Simulation summary

We ran r2SCAN+rVV10 on P-4m2 CdZnTe2(001) [zincblende (100)] with a Pnnm CuSe2(101) overlayer and found that its minimum atom–atom distance between film and substrate is 2.55 Å and its potential step due to the interface dipole is 0.10 eV.
When P-3m1 Ge2Sb2Te5(0001) with a Fm-3m GdSb(100) overlayer is calculated with r2SCAN+rVV10, the minimum atom–atom distance between film and substrate is 3.32 Å and the potential step due to the interface dipole is -0.12 eV.
We ran r2SCAN+rVV10 on P42/n Hf3Ge(100) on P4/nmm WO3(001) and found that its minimum atom–atom distance between film and substrate is 2.07 Å and its potential step due to the interface dipole is -2.45 eV.
We ran r2SCAN+rVV10 on P-6c2 BaTiSi3O9(0001) with an I4_1/amd ZrSiO4(100) overlayer and found that its minimum atom–atom distance between film and substrate is 1.63 Å and its potential step due to the interface dipole is -0.19 eV.
We ran r2SCAN+rVV10 on Immm CsO(011) with a C2/m CuAl(001) overlayer and found that its minimum atom–atom distance between film and substrate is 3.39 Å and its potential step due to the interface dipole is 2.78 eV.
When Fd-3m CoCr2O4(100) with a Pbca PdSe2(001) overlayer is calculated with r2SCAN+rVV10, the minimum atom–atom distance between film and substrate is 2.64 Å and the potential step due to the interface dipole is -0.50 eV.
When Fm-3m Na2Te(111) with a R-3m Y2C(0001) overlayer is calculated with r2SCAN+rVV10, the minimum atom–atom distance between film and substrate is 3.27 Å and the potential step due to the interface dipole is 2.47 eV.
We ran r2SCAN+rVV10 on Fddd Sc2Se3(111) with a Pm-3m ScAl3(100) overlayer and found that its minimum atom–atom distance between film and substrate is 2.57 Å and its potential step due to the interface dipole is -1.21 eV.
We ran r2SCAN+rVV10 on P6_3/mmc MoSe2(0001) with an Im-3m Na(111) overlayer and found that its minimum atom–atom distance between film and substrate is 2.93 Å and its potential step due to the interface dipole is -1.74 eV.
When Cm ScAl3N4(010) [wurtzite (11-20)] with a P6/mmm YGa2(10-11) overlayer is calculated with r2SCAN+rVV10, the minimum atom–atom distance between film and substrate is 2.04 Å and the potential step due to the interface dipole is 1.09 eV.
We ran r2SCAN+rVV10 on Cmcm CrB(010) on P63/m AcBr3(10-11) and found that its minimum atom–atom distance between film and substrate is 2.48 Å and its potential step due to the interface dipole is -0.17 eV.
We ran r2SCAN+rVV10 on R-3m MgB9N(10-11) with an I4/mcm Ta5Si3(211) overlayer and found that its minimum atom–atom distance between film and substrate is 2.01 Å and its potential step due to the interface dipole is 0.20 eV.
When P-1 CaGe2O5(010) with a P4/mmm FePt(101) overlayer is calculated with r2SCAN+rVV10, the minimum atom–atom distance between film and substrate is 1.92 Å and the potential step due to the interface dipole is -0.24 eV.
We ran r2SCAN+rVV10 on I-42d CuAlSe2(110) with a P6_3/mmc Hf2S(10-12) overlayer and found that its minimum atom–atom distance between film and substrate is 2.60 Å and its potential step due to the interface dipole is -0.51 eV.
When R-3m PtCoO2(0001) on Pnna GeAsSe(001) is calculated with r2SCAN+rVV10, the minimum atom–atom distance between film and substrate is 2.33 Å and the potential step due to the interface dipole is 0.36 eV.
We ran r2SCAN+rVV10 on Fd-3m Si(111) with a Pnma PtSi(011) overlayer and found that its minimum atom–atom distance between film and substrate is 2.31 Å.